At the optPBE-vdW level, Ag2 Ca4 Ga1 (R-3m, rhombohedral) shows a near-Fermi-level density of states (DOS, window half-width ≈ 0.2 eV) of 0.588 states/eV per atom.

According to GAM, the Ru6 Ti5 W1 (001) surface (Immm, orthorhombic) (d_slab = 12.9 Å) has a near-Fermi-level density of states (DOS, window half-width ≈ 0.2 eV) of 0.651 states/eV per atom.

At the BEEF-vdW level, the (110) surface of TiV2 (I4/mmm) (8.6 Å film) shows a near-Fermi-level density of states (DOS, window half-width ≈ 0.2 eV) of 1.612 states/eV per atom.

According to PBEsol, the Al2 Pd1 (110) surface (Fm-3m, cubic) (d_slab = 18.7 Å) has a near-Fermi-level density of states (DOS, window half-width ≈ 0.2 eV) of 0.389 states/eV per atom.